Computed values

HSE06 run on TiPd7Cu4 (P-3m1) finished: density of electronic states g(E) within roughly 0.4 eV on either side of the Fermi level = 0.355 states/eV per atom
MVS run on V2NiAu (P4/mmm), neutral vanadium on the Au site, 32-site supercell finished: density of electronic states g(E) within roughly 0.4 eV on either side of the Fermi level = 1.078 states/eV per atom
r2SCAN run on Hf2Zr2CN (C2) finished: density of electronic states g(E) within roughly 0.4 eV on either side of the Fermi level = 0.443 states/eV per atom, E_mix (ref. Zr4CN and Hf4CN, both I-4m2) = 3.599 meV/atom
HSE12s run on La2Rh3Hg (R-3m) finished: density of electronic states g(E) within roughly 0.4 eV on either side of the Fermi level = 0.477 states/eV per atom
r2SCAN run on Ta3CrAl2C2 (P3m1), neutral Ta on the Cr site, 32-site supercell finished: density of electronic states g(E) within roughly 0.4 eV on either side of the Fermi level = 0.404 states/eV per atom
r2SCAN+SOC run on ScRh3Si7 (R-3c), Pb substitutional on Si (9-fold site), 1 out of 28 finished: density of electronic states g(E) within roughly 0.4 eV on either side of the Fermi level = 0.190 states/eV per atom
PBEsol run on HfZrNi2Ge4 (P4mm), Mn substitutional on Ni, 1 out of 8 finished: density of electronic states g(E) within roughly 0.4 eV on either side of the Fermi level = 0.602 states/eV per atom
MS-B86bl run on CsCl-type cobalt monosilicide (Pm-3m), Zn substitutional on Co, 1 out of 16 finished: density of electronic states g(E) within roughly 0.4 eV on either side of the Fermi level = 0.549 states/eV per atom, DOS spin polarization near EF = -57.86 %, net spin magnetisation per cell = 11.79 μB, maximum local spin moment = 0.862 μB
MGGAC run on Gd2BiO2 (I4/mmm), Ta substituting for Gd, 10% Ta finished: density of electronic states g(E) within roughly 0.4 eV on either side of the Fermi level = 0.224 states/eV per atom, DOS spin polarization near EF = 2.83 %, net spin magnetisation per cell = 63.02 μB, maximum local spin moment = 6.798 μB
OFR2 run on L12 NbRu3 (Pm-3m), Mn substituting for Nb, 1 in 8 finished: density of electronic states g(E) within roughly 0.4 eV on either side of the Fermi level = 1.107 states/eV per atom, DOS spin polarization near EF = 1.22 %, maximum local spin moment = 2.486 μB
PBEsol run on Fe2NiGa (F-43m), neutral Ni vacancy, 32-atom cell finished: density of electronic states g(E) within roughly 0.4 eV on either side of the Fermi level = 0.716 states/eV per atom, DOS spin polarization near EF = -16.84 %, maximum local spin moment = 2.604 μB
HSE06 run on TaMo3Se7Te (P3m1), neutral missing Mo atom (site 3 of 3), 36-site supercell finished: density of electronic states g(E) within roughly 0.4 eV on either side of the Fermi level = 0.363 states/eV per atom